Computed values

With r2SCAN+U, we obtain for CaMgO2 (Fd-3m) a calculated minimum direct band gap of 4.59 eV.
Calculations on O3 Pt1 Tl1 (C2/m, #12) with HSE06 yield a calculated minimum direct band gap of 2.79 eV.
Calculations on Nb2 Ni1 O6 (P4_2/mnm, #136) with r2SCAN+U yield a calculated minimum direct band gap of 2.69 eV. In the lab, Nb2 Ni1 O6 (columbite-type orthorhombic, Pbcn) shows a band gap of 2.2 eV.
With HSE06, we obtain for Br8 Ca3 Te5 Y4 (C2/m, #12) a calculated minimum direct band gap of 1.61 eV.
With HSE06, we obtain for As1 Br1 Cl4 Cs2 (I4mm, #107) a calculated minimum direct band gap of 4.06 eV.
Calculations on AlSi3As (Cc) with HSEsol yield a calculated minimum direct band gap of 1.62 eV, a volumetric mass density of 2.91 g cm⁻³ and a signed distance to the hull of all other phases (positive above) of 211 meV atom⁻¹.
With PBE, we obtain for rhombohedral BaCeO3 (R-3c, #167) a calculated minimum direct band gap of 2.21 eV. Experimentally, BaCeO3 (Pnma) has an optical gap of 3.1 eV (powder, onset of absorption edge, air-annealed, optical transmission).
With HSEsol, we obtain for CsRbNaSb (P-3m1) a calculated minimum direct band gap of 0.96 eV, a calculated electronic band gap Eg with SOC included of 0.78 eV, a volumetric mass density of 3.59 g cm⁻³ and a signed distance to the hull of all other phases (positive above) of 0 meV atom⁻¹.